Calculated properties

| formula | symmetry | case | method | remark | result |
|---|---|---|---|---|---|
| LaPd₇As₂(100) | I4/mmm | thickness t = 6.2 Å | DFT (PBEsol) | - | electron work function 4.15 eV |
| Pd₁₃Au₃ | Amm2 | Fe dopant on a Pd site (Fe(Pd)) (site 1 of 7), site fraction 1/26 | DFT (PBEsol) | doubtful | total magnetic moment per cell 8.164 μB |
| LaAg₃Sb₂ | P3̄m1 | - | r2SCAN meta-GGA | - | calculated lowest direct bandgap 0.722 eV |
| Sn2PtS6 | C2/m | - | rVV10 | - | calculated band-gap energy 0.86 eV |
| LiSbS2 | R-3 | neutral S vacancy (5-fold site), 48-atom cell, from the pure elements | HSE06 hybrid DFT | doubtful: it includes the strain energy of another functional's geometry | ΔEf 1.64 eV |
| Sr2AuCu | P21/m | - | r2SCAN meta-GGA | - | a-axis length 6.177 Å; lattice parameter b 4.512 Å; c 8.803 Å; density ρ 6.272 g/cm^3; nearest-neighbor distance averaged over all atoms 2.934 Å; ∠(a, c) of the conventional cell 109.8 ° |
| BaTiBi3 | P63/mmc | (10-10) surface, 19.5 Å film | r2SCAN meta-GGA | - | surface formation energy 0.28 J m-2 |
| InGa₂AlO₆(110) | C2/c | thickness t = 13.0 Å | sX-LDA | - | calculated band-gap energy 3.49 eV |
| Co₂NiTe₆ | P3̄1m | 2D slab, number of layers: 1 | rVV10 | - | electron work function 5.00 eV |
| hexagonal lithium peroxide | - | Cr dopant on a Li site (Cr(Li)) (site 1 of 2), site fraction 1/36 | PBEsol+SOC | - | total magnetic moment per cell 3.001 μB; largest single-site spin moment (m_max) 1.387 μB; maximum absolute local orbital moment 0.013 μB |
| SrCa2Au3 | P4/mmm | (101) surface, 6.9 Å film | rev-vdW-DF2 | - | electron work function 3.30 eV |
| cubic antiperovskite copper palladium nitride | - | P dopant on a N site (P(N)), site fraction 1/7 | PET-OMAD-S (machine-learned potential) | - | energy of substitution -0.06 eV |
| Co₆BSi₂ | P6̄2m | - | r2SCAN meta-GGA | - | electronic density of states near the Fermi level (within about 0.4 eV) 0.735 states/eV per atom; spin polarization P close to the Fermi level -62.95 %; largest single-site spin moment (m_max) 1.305 μB |
| BaLaNiO₄ | Cmcm | - | r²SCAN-L | doubtful: it includes the strain energy of another functional's geometry | formation energy -2.52 eV per atom |
| cerium(IV) silicate (CeSiO₄) | I4₁/amd | (110) surface, thickness t = 9.9 Å | MACE-MPA-0 (machine-learned potential) | - | surface formation energy 0.85 J m-2 |
| In4PAsSb2 | P3m1 | - | DFT (PBEsol) | without LO-TO splitting | highest optical phonon frequency at Γ 298 cm-1 |
| LiFeAs2O7 | C2 | Bi substituting for As, 1 in 6 | DFT (PBEsol) | doubtful | energy of substitution 2.14 eV |
| V7Rh | I4/mmm | (100) surface, 8.4 Å film | r2SCAN meta-GGA | - | electron work function 4.71 eV |
| YNiAl₂ | Cmmm | - | MACE-MPA-0 (machine-learned potential) | - | formation energy -0.59 eV per atom |
| beta-tungsten diphosphide | - | - | HSE06 hybrid DFT | - | electronic density of states near the Fermi level (within about 0.4 eV) 0.130 states/eV per atom |
| La3GeN | C2/m | neutral La vacancy (13-fold site), 30-atom cell, from the pure elements | r2SCAN meta-GGA | - | ΔEf 0.59 eV |
| tetragonal hafnium oxide | - | W dopant on a Hf site (W(Hf)), site fraction 1/16 | r²SCAN+D3(BJ)-ATM | - | energy of substitution 6.30 eV |
| InGaAlSb₃(110) | Amm2 | thickness t = 8.2 Å | DFT (PBEsol) | doubtful: the cells may differ in a second way, such as a distortion that only some of them made, so their differences needn't come from the stated change | surface formation energy 0.51 J m-2 |
| Y₄Sc₃(101) | I4/mmm | thickness t = 13.6 Å | DFT-LDA | - | electronic density of states near the Fermi level (within about 0.2 eV) 1.808 states/eV per atom |